Computed values

According to r2SCAN with a full core hole, an O atom (of a hydroxyl; neighbours Ga at 1.96 Å (which has 5 O), Zn at 2.12 Å (4 O), In at 2.40 Å (5 O); H at 0.996 Å; 1.0 Å from the defect) at interstitial H (charge +1; as a hydroxyl; nearest metals Ga at 2.5 Å, Zn at 2.6 Å, Zn at 2.7 Å, In at 2.7 Å and Zn at 3.1 Å) in amorphous InGaZnO4 (1 eV broadening, energy scale calibrated to ZnO's measured peak) (remark: not checked against measurements; a learned potential made the glass) has a cross section at the 1st of 3 maxima in the O K-edge NEXAFS spectrum of 1.09 Mb, an O K-edge XAS intensity at the top of peak 2 of 3 (as a cross section) of 1.21 Mb and a maximum cross-section of the 3rd of 3 peaks in the O K-edge absorption spectrum of 0.44 Mb.